r2SCAN-L predicts that As₄Se₂S₃ [C2/c] (remark: doubtful) has an extinction coefficient at 589 nm of 0.972.
r2SCAN-L gives Sb₄Se₂S₃ [C2/c] (remark: doubtful) an extinction coefficient at 589 nm of 1.404.
DFT-PBEsol predicts that Ga4AlP2As3 [Imm2] (remark: doubtful) has an extinction coefficient at 589 nm of 0.441.
DFT-PBEsol predicts that HgAu₂SiS₃Se [Cm] (remark: doubtful: two programs disagree under PBEsol) has an extinction coefficient at 589 nm of 0.977.
DFT-r2SCAN predicts that ZrBi₂Ag₂O₄Se₂ [I4/mmm] (+1.5% biaxial strain parallel to (001)) (remark: doubtful) has an extinction coefficient at 589 nm of 0.925.
DFT-PBEsol predicts that HgSe [I4̄3m] (remark: doubtful: two programs disagree under PBEsol) has an extinction coefficient at 589 nm of 0.984.
DFT-PBEsol predicts that NbTi₂B₄ [Immm] (remark: doubtful: two programs disagree under PBEsol) has an extinction coefficient at 589 nm of 2.917.
DFT-PBEsol gives TaGe₂ [Pnma] (remark: doubtful: two programs disagree under PBEsol) an extinction coefficient at 589 nm of 1.428.
DFT-HSE06 gives Ag2HgSnS2Se2 [Cm] (remark: doubtful) an extinction coefficient at 589 nm of 0.533.
rev-vdW-DF2 predicts that Ga₃SbSe₂Te₄ [Pm] (remark: doubtful) has an extinction coefficient at 589 nm of 2.278.
DFT-PBEsol gives B₄N₂AsSb [P4̄m2] an extinction coefficient at 589 nm of 0.461, a refractive index at 193 nm of 2.705 and an extinction coefficient at 193 nm of 2.188.
DFT-HSE06 gives Sr2Ca2AsBiO [I4mm] (-1.5% biaxial strain in the (110) plane) (remark: doubtful) an extinction coefficient at 589 nm of 0.234.
DFT-PBEsol predicts that Al₄Co₅Ti [P4/mmm] (remark: doubtful) has an extinction coefficient at 589 nm of 2.990.
WC gives ordered Cd₀.₇₅Hg₀.₂₅S₀.₇₅Se₀.₂₅ [P4/mmm] (remark: doubtful) an extinction coefficient at 589 nm of 0.535.
SCAN0 gives GaIn₅P₃Sb₃ [Pmm2] (remark: doubtful) an extinction coefficient at 589 nm of 0.368.
DFT-r2SCAN gives A15 Mo₃Si (remark: doubtful: two programs disagree under PBEsol) an extinction coefficient at 589 nm of 3.642.
DFT-r2SCAN predicts that InRh₆Ir [P4/mmm] (remark: doubtful: two programs disagree under PBEsol) has an extinction coefficient at 589 nm of 5.616.
DFT-r2SCAN predicts that Ag₂BeGeS₄ [I4̄] (remark: doubtful: two programs disagree under PBEsol) has an extinction coefficient at 589 nm of 0.047.
DFT-r2SCAN gives InB₃N₃P [Amm2] an extinction coefficient at 589 nm of 1.484, a refractive index at 193 nm of 1.234 and an extinction coefficient at 193 nm of 1.223.
DFT-PBEsol gives ordered CdSnS₀.₅Te₁.₅ [P4mm] (same cell size and shape as Pb₂Sn₂STe₃) (remark: doubtful) an extinction coefficient at 589 nm of 3.232.
DFT-HSE06 predicts that TaSn₂AlO₆ [Fm3̄m] (same cell size and shape as ScSn₂TaO₆) (remark: doubtful) has an extinction coefficient at 589 nm of 0.000.
DFT-PBEsol gives CdI₃ [C2] (remark: doubtful: two programs disagree under PBEsol) an extinction coefficient at 589 nm of 0.330.
r2SCAN+D3(BJ) gives TiSe5 [Cmcm] (-1.2% biaxial strain in the (010) plane) (remark: doubtful) an extinction coefficient at 589 nm of 2.702.
Hartree-Fock predicts that SbAs₃Se₂Te₄ [Pm] (remark: doubtful) has an extinction coefficient at 589 nm of 0.000.
DFT-r2SCAN gives V₂NiSi₂ [P4/mbm] (remark: doubtful: two programs disagree under PBEsol) an extinction coefficient at 589 nm of 3.102.
DFT-PBEsol gives ReCaF₆ [R3̄] (-0.8% uniaxial strain parallel to [0001]) an extinction coefficient at 589 nm of 0.000.
DFT-r2SCAN predicts that CdLi₄N₂ [C2/m] (+2.4% biaxial strain parallel to (0001)) (remark: doubtful) has an extinction coefficient at 589 nm of 0.233.
DFT-r2SCAN predicts that TlSnAgS₃ [Cmcm] (+1.6% biaxial strain parallel to (001)) (remark: doubtful) has an extinction coefficient at 589 nm of 0.546.
DFT-r2SCAN gives In3PAsSb [Pm] (remark: doubtful) an extinction coefficient at 589 nm of 1.065.
DFT-PBEsol gives AgCo₂Nb [Fm3̄m] (remark: doubtful: two programs disagree under PBEsol) an extinction coefficient at 589 nm of 3.388 and an extinction coefficient at 193 nm of 1.803.
DFT-r2SCAN gives AuMn₃N [P4̄m2] (+3% biaxial strain parallel to (110)) (remark: doubtful: two programs disagree under PBEsol) an extinction coefficient at 589 nm of 2.632.
DFT-r2SCAN predicts that Mo₂WSi₂C₅ [P3m1] (remark: doubtful: two programs disagree under PBEsol) has an extinction coefficient at 589 nm of 2.178.